Simulation summary

- Sr2As (space group P21/c, #14): r2SCAN+rVV10 density ρ 3.82 g/cm^3, cohesive energy Ec 3.43 eV/atom
- Y4AgGa3 (space group Imma, #74): r²SCAN density ρ 5.78 g/cm^3, ΔE vs. competing phases 19 meV/atom, cohesive energy Ec 4.12 eV/atom, density of states at the Fermi level 0.65 per eV per atom
- ErFe4Si2 (space group Pnnm, #58): r²SCAN density ρ 7.57 g/cm^3, ΔE vs. competing phases 15 meV/atom, density of states at the Fermi level 0.41 per eV per atom
- Hf2Mn3Al (space group R-3m): r²SCAN density ρ 9.33 g/cm^3, cohesive energy Ec 4.64 eV/atom, density of states at the Fermi level 0.781 per eV per atom
- Sc5Hf3Ni8 (space group Pm-3m, #221): GGA-PBEsol density ρ 8.31 g/cm^3, ΔE vs. competing phases 33 meV/atom, density of states at the Fermi level 0.77 per eV per atom
- MnAu (space group P4/mmm, #123): r²SCAN density ρ 12.72 g/cm^3, ΔE vs. competing phases -12 meV/atom, cohesive energy Ec 3.67 eV/atom, density of states at the Fermi level 0.34 per eV per atom
- Y4B (space group Pmmn, #59): r²SCAN density ρ 4.44 g/cm^3, ΔE vs. competing phases 25 meV/atom, cohesive energy Ec 4.70 eV/atom, density of states at the Fermi level 0.72 per eV per atom
- Ti6CuGa (space group P4/mmm): r²SCAN density ρ 5.46 g/cm^3, ΔE vs. competing phases 19 meV/atom, cohesive energy Ec 4.55 eV/atom, density of states at the Fermi level 0.78 per eV per atom
- CaFeO3 (space group Pnma): r2SCAN+U density ρ 4.46 g/cm^3, ΔE vs. competing phases -18 meV/atom, density of states at the Fermi level 0.06 per eV per atom
- Ti2NbAl2 (space group Cmmm, #65): r²SCAN density ρ 4.87 g/cm^3, ΔE vs. competing phases 70 meV/atom, cohesive energy Ec 4.93 eV/atom, density of states at the Fermi level 0.66 per eV per atom
- Y6B (space group Pmma): r²SCAN density ρ 4.42 g/cm^3, ΔE vs. competing phases 21 meV/atom, cohesive energy Ec 4.53 eV/atom, density of states at the Fermi level 0.76 per eV per atom
- YMgFe2 (space group P4/nmm, #129): r²SCAN density ρ 4.66 g/cm^3, ΔE vs. competing phases 29 meV/atom, cohesive energy Ec 3.82 eV/atom, density of states at the Fermi level 0.78 per eV per atom
- HfRuTe4 (space group P21/m, #11): r2SCAN+rVV10 density ρ 8.10 g/cm^3, cohesive energy Ec 4.46 eV/atom, density of states at the Fermi level 0.70 per eV per atom
- SrMnGeO5 (space group Pbam, #55): r2SCAN+U density ρ 5.29 g/cm^3, ΔE vs. competing phases 17 meV/atom
- LiCrTaS3 (space group Cm, #8): r2SCAN+rVV10 density ρ 5.91 g/cm^3, ΔE vs. competing phases 86 meV/atom, cohesive energy Ec 5.02 eV/atom, density of states at the Fermi level 0.13 per eV per atom
- Sc2Sn2O5 (space group P21/c, #14): r2SCAN+rVV10 density ρ 4.87 g/cm^3, ΔE vs. competing phases 61 meV/atom, cohesive energy Ec 6.05 eV/atom